At the r²SCAN+rVV10 level, CF2 adsorbed on chlorinated m-HfO2(-111) (2.3 nm⁻² terminal Cl, 6.9 nm⁻² bridging Cl) (adsorbed without dissociation, 0.76/nm²) (remark: at best metastable, as a reacted form is lower in r2SCAN+rVV10) shows a Q_Bader(adsorbate), net of -0.06 e and a shift in the local vacuum level above the surface upon adsorption of -0.20 eV. At the r²SCAN on r²SCAN+rVV10 geometries level, a C atom (bonded to H, 2 C and Ru; one of 5 alike) of intact adsorbed RuCpEt(CO)2 on bare Mo(110) (coverage 0.89 per nm²) shows a Q_Bader of C (ground state) of -0.15 e, a Bader charge of C with the core hole (hole charge included) of -1.22 e, a Bader electron gain ΔN of the adsorbate in response to core ionization (overestimates the transferred charge) of 0.75 and a max–min spread in initial-state C 1s chemical shifts among like atoms of 0.15 eV. At the DFT (r2SCAN) level, an In atom (bonded to 5 O at 2.10 to 2.29 Å) in amorphous indium gallium zinc oxide with an atomic ratio of In:Ga:Zn = 2:2:1 (quenched sample no. 8, free of defects) (remark: such values missed their lab check, which had only other elements; a learned potential made the glass) shows a quadrupole coupling constant C_Q of ¹¹⁵In of -201 MHz and an asymmetry ηQ of the quadrupole coupling tensor of 0.82. According to scalar-relativistic r²SCAN, an isolated pair of neutral Mg and La atoms (lowest electronic state found, spin-unrestricted) has a S² expectation value at an internuclear distance of 2 Å of 0.85, a S² expectation value at an internuclear distance of 2.2 Å of 3.92, a S² expectation value at an internuclear distance of 2.4 Å of 3.85, a S² expectation value at an internuclear distance of 2.6 Å of 3.79 and a S² expectation value at an internuclear distance of 2.8 Å of 3.76.